[GGA-PBE] InNiZnZr₂ (Cmmm, orthorhombic): d_max from Zr to its first coordination shell = 2.850 angstrom
[GGA-PBE] InLiNiZr₂ (Cmmm, orthorhombic), +1% equibiaxial strain in (001): d_max from Zr to its first coordination shell = 3.527 angstrom, lattice strain perpendicular to the (001) planes = -1.035 %
[GGA-PBE] monoclinic O₂Zr, -0.8% equibiaxial strain in (100): d_max from Zr to its first coordination shell = 2.273 angstrom, lattice strain perpendicular to the (100) planes = 0.605 %
[GGA-PBE] Hf7ZrC8 (C2/m), at 5 GPa: d_max from Zr to its first coordination shell = 2.325 angstrom, dilatation ΔV/V = -1.998 %
[r²SCAN] GeHf₂O₈Zr (P2/m, monoclinic), -0.5% equibiaxial strain in (001): d_max from Zr to its first coordination shell = 2.118 angstrom, lattice strain perpendicular to the (001) planes = 0.594 %
[GGA-PBE] HfN₆TiZr₄ (Cm, monoclinic), -1.2% equibiaxial strain in (100): d_max from Zr to its first coordination shell = 2.341 angstrom, lattice strain perpendicular to the (100) planes = 1.021 %
[GGA-PBEsol] NiSi₂Zr (Pmn2₁, orthorhombic), +0.5% equibiaxial strain in (001): d_max from Zr to its first coordination shell = 3.391 angstrom, lattice strain perpendicular to the (001) planes = -0.395 %
[GGA-PBE] Zr3Ti2N5 (C2/m), -4.5% biaxial strain in the (100) plane: d_max from Zr to its first coordination shell = 2.310 angstrom, lattice strain perpendicular to the (100) planes = 2.886 %
[GGA-PBEsol] O₆Pb₂TiZr (Pmm2, orthorhombic), ε_[100] = +1.5%, uniaxial: d_max from Zr to its first coordination shell = 2.264 angstrom, average transverse strain = -0.570 %
[GGA-PBEsol] ZrTiO4 (P2/c), -1% biaxial strain in the (010) plane: d_max from Zr to its first coordination shell = 2.103 angstrom, lattice strain perpendicular to the (010) planes = 1.203 %
[GGA-PBEsol] N₂OTiZr (Cm, monoclinic), ε_[100] = +1.6%, uniaxial: d_max from Zr to its first coordination shell = 2.545 angstrom, average transverse strain = -0.578 %
[r²SCAN] Co₄HfSi₄Zr (C2/m, monoclinic), +1% equibiaxial strain in (010): d_max from Zr to its first coordination shell = 3.075 angstrom, lattice strain perpendicular to the (010) planes = -0.738 %
[r²SCAN+D3(BJ)] ZrCl4 (P2/c), at 6 GPa: d_max from Zr to its first coordination shell = 2.618 angstrom, dilatation ΔV/V = -18.64 %
[GGA-PBE] beta-SiZr, -2.25% equibiaxial strain in (010): d_max from Zr to its first coordination shell = 2.918 angstrom, lattice strain perpendicular to the (010) planes = 0.939 %
[GGA-PBE] N₃Ta₂Zr (C2/m, monoclinic), at 5 gigapascals: d_max from Zr to its first coordination shell = 2.271 angstrom, dilatation ΔV/V = -1.608 %
[GGA-PBE] ordered Hf₀.₇₅Zr₀.₂₅O₂ (Pmm2, orthorhombic): d_max from Zr to its first coordination shell = 2.077 angstrom
[GGA-PBEsol] GeO₈SiZr₂ (Pmmm, orthorhombic), -1.5% equibiaxial strain in (010): d_max from Zr to its first coordination shell = 2.083 angstrom, lattice strain perpendicular to the (010) planes = 0.502 %